Computed values

According to r2SCAN+SOC, Ca2PdAu (Fm-3m) has a formation enthalpy of -0.75 eV/atom.
According to HSE03, the (010) surface of CsVCl6 (C2/m) (10.3 Å film) has an electron affinity of 6.15 eV.
At the LDA level, Pt at the Al position in CsCl-type nickel monoaluminide (substituted fraction x = 1/16) shows a N(E) within ~0.4 eV of EF of 0.440 states/eV per atom.
According to PBEsol+SOC, CaCo2B2N(100) surface (I4/mmm, no. 139) (3.4-Å-thick slab) (remark: doubtful: it includes the strain energy of another functional's geometry) has an E_surf of 2.26 J/m^2.